Simulation summary

Within r²SCAN, an O atom (bonded to 3 In; 3.31 Å from the defect) at an O vacancy holding one H (charge -1; as H on metal; the missing O was bonded to 2 In and 2 Ga; nearest metals Ga at 1.8 Å, In at 2.4 Å, Ga at 2.5 Å, In at 3.1 Å and In at 3.3 Å) in amorphous InGaZnO_x (In/Ga/Zn molar ratio 2/3/1) (remark: not checked against measurements; a learned potential made the glass; it may ionize in a larger cell; metals trap two of the electrons, and in HSE06 such forms are almost never as stable as charge +1; without the cell's charged background, about 0.2 eV higher per unit of positive charge; with the core hole its sign may differ) is found to have an initial-state chemical shift of the O 1s binding energy from its mean in the defect-free film of -0.32 eV and an O 1s binding energy shift without final-state effects, relative to the same atom in the absence of the defect of 0.09 eV.
An O atom (bonded to 2 In and 2 Zn; 3.48 Å from the defect) at an O vacancy (charge +2; the missing O was bonded to 2 In and 2 Zn; nearest metals In at 2.2 Å, Zn at 2.2 Å, In at 2.3 Å, Zn at 2.8 Å and Zn at 3.4 Å) in indium zinc oxide (amorphous, 1 In per 2 Zn) was studied in r²SCAN (remark: not checked against measurements; a learned potential made the glass; without the cell's charged background, about 0.2 eV higher per unit of positive charge; with the core hole its sign may differ), where its initial-state chemical shift of the O 1s binding energy from its mean in the defect-free film equals -0.15 eV and its O 1s binding energy shift without final-state effects, relative to the same atom in the absence of the defect equals -0.30 eV.